[PBE0-D3(BJ)//ωB97X-D3(BJ)] process TaH2F(g) + e⁻ → TaH2(g) + F⁺(g) + 2e⁻ (remark: not checked against measurements; a ground state's spin is unsure): thermodynamic threshold (T = 0 K) = 24.16 eV
[r2SCAN with HSE06 band edges] ordered Sc0.125Al0.875N [No. 8], interstitial Ru, ordered phase of the alloy, optimal growth conditions for incorporation, Ru chemical potential 0 eV relative to its elemental reference (remark: a lower state may be missing; an unsure finite-size correction; not checked against measurements): formation energy at the VBM for charge state +4 = -0.24 eV, formation energy at the VBM for charge state +3 = -0.34 eV, formation energy at the VBM for charge state +2 = 0.87 eV, formation energy ΔE_f with the Fermi level at the center of the bandgap = 6.21 eV
[PBEsol on r2SCAN geometries] an extra W atom in amorphous TiSi, relaxed from the largest voids, mean over sites (remark: not checked against measurements; a learned potential made the glass): heat of solution relative to bulk W = 0.42 eV
[transition-state theory on ωB97M(2)//PBE0-D3(BJ) with Lindemann falloff] gas-phase reaction AlH2(acac) → AlH(CH3C(O)CHC(CH2)O) + H2, acac: acetylacetonate (remark: the same calculation in ωB97M-V missed its lab check on main-group rates): base-10 logarithm of the reaction rate constant in s⁻¹ at 300 °C in N2 at 100 Pa = -5.8
[transition-state theory on optB88-vdW//r2SCAN+rVV10] a-Ta2O5 (4.7 OH/nm²), reaction O-H* + MoOF4 → O-MoOF3* + HF, 1.27 nm² surface unit cell, gas-phase pressure of 10 Pa (remark: r2SCAN+rVV10 missed its lab check on sticking probabilities; a lower path may exist; a proton moves first, over the path's highest saddle; includes a surface proton's move; one patch of a glass that a learned potential made; the slab has a lower form; with estimated vibrations): Arrhenius activation energy E_a with the adsorbed state as initial state, T = 250 °C = 0.48 eV, log10 of the forward rate constant from the adsorbed state (s⁻¹) at 250 °C = 7.6
[PBEsol] bcc Ta, substitutional Be (remark: this method missed its lab check): elastic dipole P, with P_ij = P δ_ij (positive for expansion of the host) = -8.3 eV
[r2SCAN molecular dynamics] H-passivated Si(100)-2×1 (one H on every dimer atom) after an uptake of 1.7 HCl/nm², recoil ejection of Cl from the surface, 1.18 nm² slab at 0 K, outermost Cl launched along the outward normal, 1 bond to substrate Si (remark: not checked against measurements): estimated final outward KE of ejected Cl following a recoil of 4.899 eV = 0.11 eV, estimated final outward KE of ejected Cl following a recoil of 6.04 eV = 1.49 eV
[HSE06] chromium-doped HfO2, monoclinic P21/c polymorph, 18.8% cation-site substitution, 4.69% of O sites vacant as compensation, relaxed lattice parameters and positions (zero stress), one Hf26Cr6O61 SQS, no configurational averaging (remark: not checked against measurements): computed band gap E_g (counting any defect levels) = 3.64 eV
[B2GP-PLYP-D3(BJ)//ωB97X-D3(BJ)] gas-phase dissociative ionization e⁻ + Ge(allyl)Me3 → GeMe3 + allyl⁺ + 2 e⁻ (remark: not checked against measurements): thermodynamic threshold (T = 0 K) = 10.79 eV
[PBEsol on HSE06 geometries] wurtzite GaN, P-on-N substitution neighboring interstitial F, charge 0, spin 1/2, about Cs symmetry, nucleus: Ga with 3 N at 1.92 to 1.95 Å, 1 F at 2.11 Å and 1 P at 2.35 Å, 2.35 Å from the atom with the most spin (remark: this charge is never the stable one): nuclear quadrupole coupling constant (NQCC) of gallium-69 = 34.3 MHz, local spin population from Voronoi analysis = 0.042 electrons
[r2SCAN+rVV10] bare Mo(110), bis(tert-butylimido)bis(dimethylamido)molybdenum adsorbed on a full inhibitor layer of bis(dimethylamino)dimethylsilane (bound by SiMe2(NMe2)2 → SiC6H17N2* + ½ H2; 2.0 per nm²), less one molecule per cell,, 1.54 nm² cell (remark: the inhibitors move aside, over an unknown barrier): minimum adsorbate–surface Mo–Mo distance = 3.02 angstrom, shortest nitrogen–molybdenum distance, from the molecule to the surface = 2.04 angstrom, z(Mo, precursor) − z(top heavy atom, undisturbed layer) = -1.7 angstrom, net QTAIM (Bader) charge of the adsorbed species = -0.74 e
[PBEsol on r2SCAN+rVV10 geometries] m-HfO2 (-111) slab in vacuum (P21/c, 6 cation layers), clean film with 2 Sc on the Hf sublattice and 1 O vacancy per cell (A = 44 Å²), Sc in the second-outermost cation layer (remark: the same calculation in r2SCAN+rVV10 missed its lab check): segregation energy from the film's middle (negative if favorable) = -0.085 eV per Sc